Relaxed structures from a DFT study of Si on C's site at the Si core of the basal 90° Shockley partial in SiC (P63mc)

They can include metastable forms and reference structures, such as a clean host or a free molecule. Learned potentials proposed many of the starting structures, and made any amorphous part.

The defect in the dipole's cell (C447Si449, charge -1, net moment 1 μB), relaxed in r2SCAN:
896
Lattice="19.5527 -20.1928 -1.5565 17.7566 20.1928 1.5522 0 0 12.3107" pbc="T T T"
Si 8.973 -2.386 -0.184
C 8.888 -5.501 -0.063
C 17.591 -17.962 -0.013
Si 19.376 -17.342 -0.009
C 19.462 -15.448 -0.011
Si 15.955 -14.779 -0.014
Si 21.247 -14.827 -0.012
C 15.982 -12.89 -0.012
C 21.287 -12.925 -0.013
Si 14.215 -12.261 -0.014
Si 19.515 -12.289 -0.012
Si 24.854 -12.317 -0.02
C 14.208 -10.389 -0.013
C 19.521 -10.398 -0.011
C 24.864 -10.408 -0.015
Si 12.431 -9.783 -0.016
Si 17.743 -9.764 -0.011
Si 23.08 -9.767 -0.012
Si 28.432 -9.767 -0.017
C 12.411 -7.909 -0.02
C 17.718 -7.872 -0.01
C 23.066 -7.862 -0.009
C 28.439 -7.841 -0.012
Si 8.882 -7.351 -0.036
Si 14.17 -7.279 -0.012
Si 19.487 -7.244 -0.008
Si 24.846 -7.222 -0.009
Si 30.23 -7.206 -0.018
C 14.128 -5.402 -0.008
C 19.431 -5.355 -0.005
C 24.807 -5.325 -0.007
C 30.254 -5.289 -0.02
Si 10.643 -4.885 -0.019
Si 5.407 -4.813 -0.022
Si 15.873 -4.747 -0.004
Si 21.196 -4.713 -0.005
Si 26.592 -4.678 -0.016
Si 32.078 -4.688 -0.012
C 10.651 -3.054 -0.008
C 5.49 -2.927 -0.019
C 15.771 -2.856 0.005
C 21.08 -2.819 -0.004
C 26.512 -2.788 -0.007
C 32.163 -2.793 -0.013
Si 13.988 -2.253 0.006
Si 3.789 -2.24 0.011
Si 19.265 -2.202 0.001
Si 24.655 -2.142 0.009
Si 30.38 -2.079 -0.018
C 13.784 -0.366 0.03
C 19.056 -0.317 0.006
C 24.355 -0.262 -0.001
C 36.018 -0.303 -0.003
C 4.058 -0.348 0.072
Si 5.933 0.241 0.123
Si 11.992 0.229 0.073
Si 9.406 0.204 1.203
C 8.071 -3.027 1.363
C 8.97 2.094 1.414
C 20.239 -17.981 1.534
C 22.125 -15.469 1.529
C 16.815 -15.426 1.526
Si 23.923 -14.856 1.522
Si 18.59 -14.808 1.527
C 13.334 -12.864 1.525
C 18.628 -12.911 1.527
C 23.955 -12.945 1.521
Si 16.862 -12.275 1.527
Si 22.179 -12.302 1.526
C 11.551 -10.4 1.524
C 16.862 -10.392 1.527
C 22.188 -10.404 1.527
C 27.539 -10.417 1.522
Si 9.774 -9.802 1.52
Si 15.086 -9.77 1.527
Si 20.407 -9.767 1.529
Si 25.758 -9.766 1.525
C 9.764 -7.937 1.509
C 15.062 -7.887 1.526
C 20.385 -7.868 1.531
C 25.755 -7.849 1.53
Si 11.529 -7.321 1.525
Si 16.823 -7.255 1.53
Si 22.161 -7.237 1.531
Si 27.542 -7.199 1.531
C 6.255 -5.455 1.515
C 11.507 -5.46 1.53
C 16.769 -5.37 1.534
C 22.11 -5.343 1.534
C 27.535 -5.279 1.538
Si 8.027 -4.876 1.457
Si 13.24 -4.784 1.531
Si 18.524 -4.728 1.535
Si 23.885 -4.697 1.534
Si 29.371 -4.652 1.529
C 2.889 -2.872 1.542
C 13.166 -2.894 1.544
C 18.409 -2.835 1.54
C 23.77 -2.8 1.537
C 29.406 -2.741 1.524
Si 6.372 -2.359 1.526
Si 11.395 -2.31 1.527
Si 27.499 -2.322 1.548
Si 16.609 -2.217 1.545
Si 21.939 -2.185 1.538
Si 33.113 -2.165 1.528
C 21.703 -0.302 1.537
C 33.393 -0.278 1.521
Si 19.903 0.322 1.543
Si 35.176 0.338 1.535
Si 29.966 0.525 1.457
C 19.735 2.216 1.545
C 30.112 2.391 1.53
Si 5.185 2.793 1.544
Si 10.755 2.756 1.516
Si 16.158 2.82 1.548
Si 21.485 2.856 1.545
Si 31.884 2.933 1.529
C 5.252 4.693 1.536
C 10.691 4.658 1.531
C 16.071 4.711 1.544
C 21.403 4.743 1.545
C 31.945 4.815 1.537
Si 7.059 5.304 1.509
Si 12.472 5.315 1.54
Si 17.842 5.353 1.544
Si 23.158 5.392 1.546
Si 28.435 5.475 1.541
C 7.079 7.224 1.526
C 12.446 7.225 1.541
C 17.8 7.249 1.543
C 23.122 7.276 1.543
C 28.428 7.34 1.54
Si 10.656 7.852 1.538
Si 16.015 7.869 1.543
Si 21.346 7.882 1.543
Si 26.653 7.922 1.543
C 10.658 9.768 1.541
C 16.007 9.763 1.544
C 21.33 9.762 1.541
C 26.644 9.784 1.535
Si 14.229 10.402 1.544
Si 19.559 10.394 1.543
Si 24.868 10.385 1.537
C 14.25 12.308 1.547
C 19.571 12.285 1.544
C 24.864 12.253 1.534
Si 16.038 12.93 1.546
Si 21.346 12.897 1.541
C 16.093 14.822 1.549
C 21.388 14.779 1.543
Si 17.889 15.449 1.549
C 11.155 -0.42 1.594
C 1.35 -0.318 1.552
C 16.391 -0.331 1.562
Si 3.155 0.3 1.568
Si 14.572 0.285 1.586
Si 25.148 0.43 1.558
C 3.358 2.192 1.551
C 14.385 2.178 1.552
C 24.976 2.306 1.557
Si 26.707 2.955 1.566
C 26.681 4.833 1.56
C 18.005 17.345 1.556
Si 16.254 17.996 1.554
Si 27.413 -0.15 1.674
C 6.746 -0.524 1.759
C 8.278 -0.527 2.472
Si 8.807 -2.357 2.906
Si 8.881 -7.338 3.043
C 8.877 -5.477 3.019
Si 10.616 -4.829 3.05
C 30.772 -0.211 3.001
Si 32.548 0.373 3.04
Si 7.944 2.717 2.972
C 7.957 4.638 3.026
C 17.581 -17.961 3.064
Si 19.37 -17.342 3.069
C 19.458 -15.449 3.067
Si 15.957 -14.776 3.066
Si 21.244 -14.826 3.066
C 15.982 -12.89 3.066
C 21.285 -12.925 3.065
Si 14.213 -12.27 3.067
Si 19.513 -12.29 3.067
Si 24.856 -12.319 3.058
C 14.209 -10.396 3.066
C 19.52 -10.398 3.068
C 24.865 -10.409 3.064
Si 12.434 -9.788 3.062
Si 17.742 -9.766 3.068
Si 23.08 -9.768 3.067
Si 28.432 -9.766 3.063
C 12.418 -7.92 3.058
C 17.717 -7.873 3.069
C 23.065 -7.863 3.07
C 28.438 -7.84 3.071
Si 14.173 -7.28 3.063
Si 19.486 -7.245 3.071
Si 24.845 -7.224 3.07
Si 30.229 -7.204 3.073
C 14.131 -5.403 3.066
C 19.429 -5.356 3.074
C 24.805 -5.327 3.075
C 30.251 -5.287 3.081
Si 5.407 -4.819 3.064
Si 15.872 -4.745 3.073
Si 21.194 -4.715 3.075
Si 26.588 -4.677 3.098
Si 32.074 -4.684 3.071
C 5.496 -2.941 3.073
C 10.574 -2.934 3.058
C 15.768 -2.852 3.082
C 21.075 -2.822 3.078
C 26.505 -2.786 3.114
C 32.154 -2.784 3.072
Si 3.784 -2.249 3.081
Si 13.979 -2.246 3.088
Si 19.262 -2.201 3.079
Si 24.644 -2.15 3.072
Si 30.366 -2.081 3.056
C 3.975 -0.351 3.111
C 13.699 -0.365 3.143
C 19.047 -0.317 3.077
C 24.318 -0.272 3.081
C 36.018 -0.302 3.082
Si 5.767 0.239 3.147
Si 0.511 0.32 3.097
Si 17.249 0.31 3.088
Si 22.525 0.342 3.083
C 6.072 2.129 3.068
C 11.665 2.12 3.087
C 17.074 2.203 3.084
C 22.366 2.237 3.085
C 32.716 2.269 3.069
Si 2.491 2.828 3.093
Si 13.456 2.782 3.091
Si 18.831 2.839 3.081
Si 24.1 2.901 3.092
Si 34.491 2.874 3.074
Si 29.305 3.035 3.089
C 13.38 4.68 3.082
C 18.745 4.727 3.081
C 24.043 4.782 3.088
C 29.315 4.883 3.08
Si 9.762 5.277 3.065
Si 15.16 5.334 3.083
Si 20.506 5.369 3.08
Si 25.794 5.44 3.089
Si 31.084 5.455 3.077
C 9.76 7.204 3.075
C 15.124 7.238 3.082
C 20.465 7.259 3.08
C 25.772 7.312 3.081
Si 7.979 7.857 3.069
Si 13.335 7.86 3.082
Si 18.686 7.876 3.081
Si 23.998 7.901 3.08
Si 29.314 7.928 3.079
C 13.332 9.766 3.083
C 18.672 9.763 3.081
C 23.984 9.77 3.077
Si 11.552 10.419 3.081
Si 16.899 10.398 3.082
Si 22.212 10.388 3.079
C 11.566 12.342 3.084
C 16.918 12.296 3.084
C 22.216 12.27 3.079
Si 18.698 12.917 3.084
Si 23.989 12.869 3.072
Si 13.363 12.954 3.085
C 18.752 14.806 3.086
C 13.407 14.852 3.088
Si 20.537 15.426 3.084
Si 15.217 15.469 3.087
C 15.327 17.365 3.091
Si 18.911 17.979 3.095
Si 11.822 0.22 3.189
C 27.563 2.432 3.17
Si 27.873 0.646 3.678
Si 8.341 0.212 4.294
C 8.057 -3.006 4.496
Si 29.998 0.554 4.512
C 8.799 2.08 4.503
C 20.235 -17.98 4.607
C 22.123 -15.468 4.604
C 16.811 -15.431 4.605
Si 23.922 -14.854 4.597
Si 18.588 -14.81 4.607
C 13.325 -12.882 4.604
C 18.626 -12.913 4.606
C 23.955 -12.945 4.597
Si 16.859 -12.279 4.606
Si 22.179 -12.301 4.603
C 11.552 -10.401 4.6
C 16.861 -10.395 4.607
C 22.189 -10.403 4.606
C 27.539 -10.418 4.599
Si 9.774 -9.803 4.594
Si 15.085 -9.77 4.605
Si 20.407 -9.766 4.607
Si 25.759 -9.764 4.604
C 9.765 -7.939 4.582
C 15.061 -7.886 4.604
C 20.387 -7.866 4.609
C 25.757 -7.845 4.609
Si 11.528 -7.318 4.588
Si 16.822 -7.254 4.608
Si 22.163 -7.233 4.61
Si 27.544 -7.196 4.615
C 6.256 -5.462 4.596
C 11.506 -5.454 4.582
C 16.768 -5.37 4.612
C 22.112 -5.338 4.614
C 27.531 -5.275 4.63
Si 8.019 -4.867 4.556
Si 13.246 -4.795 4.605
Si 18.523 -4.727 4.614
Si 23.888 -4.688 4.617
Si 29.328 -4.604 4.608
C 2.891 -2.867 4.621
C 13.181 -2.915 4.616
C 18.408 -2.834 4.618
C 23.78 -2.79 4.623
C 29.319 -2.623 4.605
Si 11.414 -2.363 4.628
Si 6.376 -2.3 4.609
Si 16.61 -2.216 4.621
Si 21.934 -2.18 4.619
Si 33.114 -2.165 4.603
C 1.366 -0.319 4.644
C 16.404 -0.331 4.627
C 21.66 -0.301 4.608
C 33.358 -0.274 4.599
Si 14.597 0.287 4.643
Si 19.879 0.323 4.617
Si 35.159 0.339 4.613
Si 25.077 0.378 4.637
C 3.373 2.186 4.635
C 14.4 2.18 4.625
C 19.721 2.218 4.62
C 24.961 2.284 4.638
C 30.16 2.408 4.619
Si 10.686 2.683 4.6
Si 5.205 2.779 4.628
Si 16.165 2.823 4.623
Si 21.468 2.86 4.617
Si 31.906 2.948 4.616
C 10.658 4.617 4.611
C 5.26 4.683 4.616
C 16.075 4.713 4.621
C 21.397 4.747 4.619
C 31.95 4.822 4.616
C 26.66 4.859 4.645
Si 7.066 5.29 4.588
Si 12.456 5.294 4.617
Si 17.845 5.354 4.621
Si 23.148 5.407 4.617
Si 28.43 5.461 4.627
C 7.082 7.216 4.604
C 12.438 7.214 4.618
C 17.801 7.25 4.62
C 23.117 7.286 4.617
C 28.428 7.33 4.621
Si 10.654 7.852 4.614
Si 16.016 7.869 4.62
Si 21.342 7.886 4.619
Si 26.652 7.92 4.618
C 10.658 9.769 4.618
C 16.007 9.764 4.621
C 21.327 9.765 4.618
C 26.644 9.781 4.611
Si 14.23 10.405 4.62
Si 19.557 10.394 4.62
Si 24.868 10.386 4.614
C 14.25 12.311 4.622
C 19.57 12.285 4.622
C 24.866 12.257 4.61
Si 16.038 12.931 4.623
Si 21.345 12.897 4.619
C 16.093 14.825 4.625
C 21.387 14.778 4.621
Si 17.889 15.451 4.626
C 18.004 17.348 4.633
Si 16.252 17.997 4.63
Si 27.353 -2.07 4.661
C 6.596 -0.404 4.688
Si 3.182 0.296 4.669
Si 26.667 3.005 4.673
C 11.026 -0.533 4.838
C 26.826 -0.241 4.874
C 9.483 -0.554 5.514
Si 8.973 -2.386 5.971
C 17.587 -17.964 6.142
Si 19.374 -17.344 6.147
C 19.46 -15.45 6.145
Si 15.942 -14.794 6.143
Si 21.246 -14.828 6.144
C 15.973 -12.901 6.143
C 21.286 -12.926 6.143
Si 14.208 -12.271 6.142
Si 19.514 -12.29 6.144
Si 24.854 -12.316 6.136
C 14.206 -10.396 6.141
C 19.521 -10.398 6.145
C 24.864 -10.407 6.142
Si 12.431 -9.783 6.139
Si 17.743 -9.765 6.144
Si 23.082 -9.763 6.144
Si 28.434 -9.769 6.14
C 12.411 -7.909 6.135
C 17.718 -7.872 6.146
C 23.071 -7.854 6.148
C 28.443 -7.846 6.146
Si 8.882 -7.351 6.119
Si 14.17 -7.278 6.143
Si 19.486 -7.243 6.148
Si 24.854 -7.21 6.149
Si 30.232 -7.207 6.137
C 8.888 -5.502 6.092
C 14.128 -5.401 6.148
C 30.257 -5.291 6.132
Si 10.643 -4.885 6.136
Si 5.407 -4.813 6.134
Si 32.077 -4.686 6.142
C 10.652 -3.054 6.148
C 5.49 -2.927 6.137
C 32.161 -2.784 6.137
Si 30.374 -2.101 6.127
C 24.212 -0.267 6.145
C 30.682 -0.214 6.093
Si 32.512 0.373 6.13
C 11.692 2.121 6.143
Si 7.956 2.72 6.091
C 7.961 4.641 6.126
Si 9.762 5.28 6.145
Si 7.979 7.858 6.146
C 19.429 -5.354 6.152
C 24.821 -5.302 6.156
Si 15.872 -4.746 6.151
Si 21.193 -4.712 6.153
Si 26.611 -4.633 6.182
C 15.772 -2.855 6.16
C 21.071 -2.818 6.157
C 26.549 -2.708 6.234
Si 13.988 -2.252 6.161
Si 3.789 -2.24 6.166
Si 19.258 -2.199 6.159
Si 24.63 -2.125 6.179
C 13.786 -0.365 6.186
C 4.059 -0.348 6.227
C 19.04 -0.314 6.166
C 36.008 -0.302 6.15
Si 11.993 0.229 6.229
Si 0.498 0.321 6.168
Si 17.237 0.31 6.173
Si 22.473 0.345 6.151
C 6.103 2.138 6.184
C 17.069 2.203 6.166
C 22.341 2.243 6.156
C 32.71 2.262 6.154
C 27.506 2.362 6.213
Si 2.487 2.83 6.167
Si 13.469 2.794 6.155
Si 18.828 2.839 6.163
Si 24.061 2.935 6.154
Si 34.487 2.869 6.158
Si 29.269 2.952 6.172
C 13.386 4.687 6.157
C 18.744 4.727 6.161
C 24.027 4.807 6.153
C 29.294 4.829 6.163
Si 15.164 5.337 6.158
Si 20.505 5.369 6.16
Si 31.067 5.429 6.157
Si 25.778 5.464 6.169
C 9.761 7.207 6.152
C 15.126 7.239 6.159
C 20.465 7.26 6.159
C 25.766 7.328 6.159
Si 13.336 7.859 6.156
Si 18.685 7.876 6.16
Si 23.992 7.907 6.157
Si 29.312 7.928 6.156
C 13.334 9.764 6.157
C 18.672 9.763 6.159
C 23.981 9.774 6.154
Si 11.555 10.414 6.157
Si 16.898 10.399 6.16
Si 22.21 10.39 6.157
C 11.572 12.331 6.16
C 16.917 12.297 6.161
C 22.215 12.27 6.157
Si 18.698 12.918 6.161
Si 23.989 12.866 6.151
Si 13.365 12.952 6.161
C 18.752 14.808 6.164
C 13.411 14.852 6.162
Si 20.537 15.429 6.163
Si 15.218 15.47 6.164
C 15.327 17.368 6.166
Si 18.912 17.979 6.175
Si 5.934 0.241 6.279
Si 27.131 0.543 6.539
Si 9.407 0.204 7.358
C 8.071 -3.027 7.518
Si 8.028 -4.876 7.612
Si 25.061 0.535 7.603
C 8.971 2.094 7.569
C 20.239 -17.982 7.688
C 22.125 -15.47 7.684
C 16.812 -15.431 7.68
Si 23.923 -14.856 7.677
Si 18.588 -14.81 7.681
C 13.329 -12.874 7.681
C 18.626 -12.913 7.681
C 23.955 -12.945 7.676
Si 16.859 -12.279 7.68
Si 22.18 -12.3 7.681
C 11.551 -10.399 7.677
C 16.861 -10.395 7.681
C 22.19 -10.4 7.683
C 27.54 -10.418 7.677
Si 9.773 -9.801 7.676
Si 15.086 -9.771 7.68
Si 20.408 -9.765 7.684
Si 25.76 -9.763 7.68
C 9.764 -7.937 7.665
C 15.062 -7.888 7.68
C 20.388 -7.866 7.686
C 25.76 -7.843 7.685
Si 11.529 -7.321 7.68
Si 16.822 -7.255 7.685
Si 22.164 -7.231 7.687
Si 27.549 -7.197 7.687
C 6.255 -5.455 7.67
C 11.507 -5.46 7.685
C 16.769 -5.369 7.69
C 22.112 -5.338 7.691
C 27.555 -5.282 7.694
Si 13.24 -4.784 7.686
Si 18.523 -4.726 7.692
Si 23.886 -4.683 7.693
Si 29.383 -4.656 7.687
C 2.888 -2.872 7.696
C 13.166 -2.893 7.699
C 18.407 -2.833 7.699
C 23.763 -2.791 7.7
C 29.454 -2.762 7.687
Si 6.372 -2.359 7.682
Si 11.395 -2.31 7.683
Si 16.608 -2.216 7.703
Si 21.93 -2.178 7.698
Si 33.111 -2.169 7.686
Si 27.654 -2.101 7.727
C 11.156 -0.42 7.749
C 1.349 -0.318 7.705
C 16.391 -0.33 7.723
C 21.672 -0.296 7.703
C 33.359 -0.277 7.669
Si 3.154 0.3 7.722
Si 14.572 0.285 7.744
Si 19.886 0.325 7.706
Si 35.16 0.337 7.686
Si 29.944 0.393 7.693
C 3.358 2.191 7.706
C 14.385 2.178 7.709
C 19.724 2.219 7.702
C 30.09 2.289 7.702
C 24.899 2.396 7.703
Si 5.185 2.793 7.7
Si 10.756 2.756 7.672
Si 16.159 2.821 7.705
Si 21.471 2.862 7.701
Si 31.862 2.895 7.698
Si 26.645 3.025 7.729
C 5.253 4.693 7.691
C 10.691 4.658 7.687
C 16.072 4.711 7.7
C 21.397 4.748 7.701
C 31.926 4.785 7.695
C 26.658 4.876 7.707
Si 7.059 5.304 7.664
Si 12.473 5.314 7.696
Si 17.844 5.353 7.7
Si 23.147 5.405 7.703
Si 28.427 5.468 7.697
C 7.079 7.224 7.682
C 12.446 7.224 7.696
C 17.801 7.249 7.699
C 23.118 7.286 7.698
C 28.426 7.335 7.693
Si 10.657 7.851 7.693
Si 16.016 7.869 7.699
Si 21.342 7.886 7.698
Si 26.651 7.927 7.695
C 10.66 9.767 7.696
C 16.007 9.764 7.699
C 21.327 9.765 7.697
C 26.644 9.787 7.689
Si 14.229 10.403 7.698
Si 19.557 10.395 7.698
Si 24.866 10.386 7.693
C 14.249 12.309 7.699
C 19.57 12.286 7.699
C 24.864 12.254 7.689
Si 16.038 12.931 7.7
Si 21.345 12.899 7.696
C 16.092 14.825 7.702
C 21.388 14.78 7.698
Si 17.888 15.45 7.704
C 18.002 17.346 7.71
Si 16.25 17.997 7.706
C 28.182 -0.262 7.774
C 6.747 -0.524 7.914
C 8.278 -0.527 8.627
Si 8.807 -2.357 9.061
Si 7.944 2.717 9.127
C 17.586 -17.962 9.219
Si 19.372 -17.342 9.223
C 19.459 -15.448 9.221
Si 15.956 -14.777 9.22
Si 21.245 -14.826 9.22
C 15.983 -12.89 9.221
C 21.285 -12.924 9.219
Si 14.215 -12.266 9.218
Si 19.513 -12.29 9.22
Si 24.856 -12.318 9.213
C 14.21 -10.393 9.218
C 19.52 -10.397 9.222
C 24.866 -10.408 9.218
Si 12.433 -9.788 9.217
Si 17.742 -9.765 9.221
Si 23.083 -9.763 9.221
Si 28.434 -9.769 9.217
C 12.417 -7.919 9.214
C 17.717 -7.873 9.223
C 23.073 -7.854 9.224
C 28.443 -7.846 9.223
Si 8.881 -7.337 9.199
Si 14.172 -7.28 9.218
Si 19.486 -7.244 9.225
Si 24.856 -7.208 9.224
Si 30.233 -7.207 9.229
C 8.877 -5.477 9.175
C 14.131 -5.403 9.221
C 19.43 -5.355 9.229
C 24.826 -5.301 9.225
C 30.26 -5.293 9.238
Si 5.407 -4.818 9.22
Si 10.616 -4.829 9.205
Si 15.872 -4.745 9.229
Si 21.194 -4.712 9.23
Si 32.085 -4.695 9.23
Si 26.618 -4.631 9.216
C 5.495 -2.941 9.228
C 10.574 -2.934 9.213
C 15.767 -2.852 9.238
C 21.073 -2.819 9.237
C 32.181 -2.804 9.236
C 26.565 -2.704 9.202
Si 3.784 -2.249 9.236
Si 13.978 -2.246 9.244
Si 19.262 -2.201 9.239
Si 24.67 -2.12 9.205
Si 30.41 -2.099 9.233
C 19.052 -0.316 9.246
C 36.013 -0.302 9.229
C 24.364 -0.241 9.184
C 30.794 -0.248 9.216
Si 0.509 0.319 9.248
Si 22.547 0.352 9.22
Si 32.543 0.359 9.229
C 6.072 2.128 9.223
C 11.665 2.12 9.243
C 17.075 2.204 9.243
C 22.355 2.244 9.242
C 32.718 2.256 9.23
C 27.511 2.424 9.245
Si 2.491 2.827 9.248
Si 13.457 2.782 9.248
Si 18.833 2.84 9.242
Si 34.489 2.869 9.231
Si 29.278 2.988 9.237
C 7.957 4.638 9.181
C 13.38 4.68 9.237
C 18.746 4.728 9.24
C 29.303 4.859 9.228
Si 9.762 5.277 9.221
Si 15.161 5.334 9.239
Si 20.508 5.369 9.241
Si 31.072 5.44 9.234
Si 25.78 5.469 9.243
C 9.761 7.204 9.23
C 15.124 7.237 9.238
C 20.466 7.26 9.238
C 25.767 7.332 9.235
Si 7.979 7.857 9.224
Si 13.336 7.86 9.237
Si 18.686 7.876 9.238
Si 23.992 7.908 9.237
Si 29.314 7.93 9.231
C 13.333 9.765 9.238
C 18.672 9.764 9.237
C 23.98 9.775 9.233
Si 11.554 10.418 9.236
Si 16.899 10.399 9.237
Si 22.209 10.391 9.235
C 11.568 12.34 9.238
C 16.917 12.297 9.239
C 22.214 12.271 9.235
Si 18.697 12.918 9.239
Si 23.988 12.869 9.228
Si 13.365 12.952 9.238
C 18.751 14.807 9.241
C 13.409 14.85 9.239
Si 20.536 15.427 9.239
Si 15.218 15.469 9.242
C 15.326 17.367 9.244
Si 18.909 17.979 9.249
C 3.975 -0.352 9.265
C 13.699 -0.365 9.299
Si 5.767 0.238 9.302
Si 11.822 0.22 9.345
Si 17.252 0.31 9.252
Si 24.072 2.934 9.255
C 24.031 4.808 9.251
Si 27.86 0.591 9.392
Si 8.34 0.212 10.449
C 9.765 -7.939 10.738
Si 11.527 -7.319 10.744
C 11.505 -5.454 10.738
Si 8.019 -4.867 10.711
C 8.057 -3.006 10.652
C 26.88 -0.231 10.715
Si 29.893 0.563 10.731
C 8.799 2.08 10.659
Si 7.066 5.29 10.743
C 20.237 -17.979 10.762
C 22.124 -15.467 10.758
C 16.816 -15.427 10.759
Si 23.922 -14.854 10.752
Si 18.59 -14.808 10.761
C 13.335 -12.862 10.759
C 18.628 -12.911 10.76
C 23.955 -12.944 10.752
Si 16.863 -12.275 10.76
Si 22.179 -12.301 10.757
C 11.552 -10.399 10.756
C 16.862 -10.392 10.76
C 22.189 -10.402 10.759
C 27.539 -10.418 10.754
Si 9.774 -9.803 10.751
Si 15.086 -9.768 10.758
Si 20.408 -9.765 10.761
Si 25.759 -9.764 10.757
C 15.061 -7.885 10.759
C 20.388 -7.865 10.763
C 25.758 -7.845 10.762
Si 16.822 -7.254 10.762
Si 22.165 -7.231 10.764
Si 27.545 -7.196 10.758
C 6.255 -5.461 10.752
C 16.768 -5.37 10.767
C 22.117 -5.335 10.766
C 27.536 -5.276 10.759
Si 13.246 -4.795 10.76
Si 18.523 -4.728 10.769
Si 23.894 -4.68 10.763
Si 29.335 -4.603 10.763
C 2.891 -2.867 10.777
C 13.18 -2.916 10.771
C 18.407 -2.836 10.775
C 23.797 -2.777 10.76
C 29.335 -2.626 10.762
Si 11.414 -2.363 10.783
Si 6.375 -2.3 10.764
Si 16.61 -2.217 10.777
Si 21.951 -2.18 10.768
Si 33.126 -2.17 10.768
Si 27.379 -2.064 10.781
C 6.595 -0.404 10.843
C 1.364 -0.319 10.797
C 16.405 -0.332 10.786
C 21.72 -0.298 10.77
C 33.387 -0.282 10.76
Si 3.181 0.296 10.823
Si 14.597 0.287 10.8
Si 19.909 0.324 10.778
Si 35.17 0.338 10.769
Si 25.151 0.4 10.751
C 3.373 2.186 10.79
C 14.401 2.18 10.781
C 19.732 2.217 10.782
C 24.972 2.294 10.774
C 30.154 2.422 10.764
Si 10.686 2.683 10.755
Si 5.205 2.779 10.783
Si 16.166 2.823 10.781
Si 21.48 2.857 10.784
Si 31.899 2.941 10.767
Si 26.668 3.03 10.773
C 10.658 4.617 10.766
C 5.26 4.683 10.771
C 16.076 4.713 10.777
C 21.402 4.745 10.781
C 31.951 4.82 10.771
C 26.661 4.881 10.773
Si 12.456 5.294 10.773
Si 17.845 5.354 10.778
Si 23.153 5.407 10.787
Si 28.433 5.474 10.77
C 7.082 7.216 10.759
C 12.438 7.213 10.773
C 17.802 7.25 10.777
C 23.119 7.286 10.78
C 28.429 7.34 10.769
Si 10.655 7.851 10.77
Si 16.016 7.869 10.776
Si 21.344 7.886 10.778
Si 26.652 7.922 10.775
C 10.66 9.767 10.773
C 16.008 9.764 10.776
C 21.328 9.765 10.775
C 26.643 9.783 10.768
Si 14.23 10.404 10.776
Si 19.557 10.394 10.776
Si 24.868 10.387 10.77
C 14.25 12.31 10.777
C 19.569 12.285 10.777
C 24.865 12.258 10.766
Si 16.038 12.931 10.778
Si 21.344 12.897 10.775
C 16.093 14.824 10.78
C 21.387 14.778 10.776
Si 17.889 15.451 10.781
C 18.004 17.348 10.787
Si 16.252 17.996 10.785
C 11.025 -0.533 10.993
C 9.483 -0.554 11.67
Si 27.895 0.668 12
Si 7.955 2.72 12.246
C 30.781 -0.224 12.263
Si 0.503 0.321 12.324
Si 17.244 0.309 12.327
Si 22.556 0.344 12.315
Si 32.546 0.365 12.294
C 6.103 2.138 12.339
C 11.692 2.121 12.299
C 17.073 2.202 12.322
C 22.376 2.238 12.319
C 32.72 2.265 12.306
C 27.544 2.482 12.286
Si 2.488 2.831 12.322
Si 13.468 2.794 12.311
Si 18.834 2.837 12.32
Si 24.11 2.901 12.32
Si 34.492 2.872 12.311
Si 29.297 3.033 12.291
C 7.961 4.641 12.281
C 13.385 4.687 12.312
C 18.745 4.726 12.317
C 24.047 4.783 12.319
C 29.315 4.89 12.312
Si 9.762 5.28 12.3
Si 15.163 5.337 12.314
Si 20.508 5.367 12.318
Si 25.797 5.442 12.328
Si 31.083 5.457 12.309
C 9.761 7.207 12.307
C 15.126 7.239 12.314
C 20.465 7.258 12.316
C 25.773 7.314 12.319
Si 7.979 7.858 12.301
Si 13.336 7.859 12.311
Si 18.686 7.875 12.316
Si 23.999 7.901 12.316
Si 29.315 7.93 12.31
C 13.334 9.763 12.313
C 18.672 9.763 12.315
C 23.984 9.771 12.311
Si 11.555 10.413 12.313
Si 16.899 10.398 12.315
Si 22.212 10.388 12.313
C 11.572 12.329 12.318
C 16.917 12.297 12.317
C 22.216 12.269 12.312
Si 13.367 12.949 12.319
Si 18.698 12.917 12.316
Si 23.989 12.866 12.307
C 13.415 14.844 12.322
C 18.751 14.808 12.319
Si 20.537 15.429 12.318
Si 15.221 15.467 12.321
C 15.336 17.362 12.325
Si 18.912 17.979 12.33
